Al3 Ni1 Pt1, (11-20)-oriented slab, approximately 8 Å thick, with Ge on the outermost Al sites
functional: PBE
theoretical Eg: 0.0 eV

ordered ZnSnSe1.5Te1.5 (Cm)
functional: PET-OMAD-S (machine-learned potential)
remark: doubtful: it includes the strain energy of another functional's geometry
E_form: -0.2 eV per atom

Si2GeSn (P3m1), neutral Si-on-Sn antisite, 36-atom cell
functional: r2SCAN
average nearest-neighbor outward relaxation at the defect site: -0.172 angstrom
greatest distance moved by any host atom: 0.177 angstrom

CdHgZnTe3 (P3m1), under -2.4% of biaxial strain in the (0001) plane (on the ordered crystal's own axes)
functional: mBJ
theoretical largest Eg near the Fermi energy: 1.041 eV
theoretical E_gap (HOMO-LUMO): 1.041 eV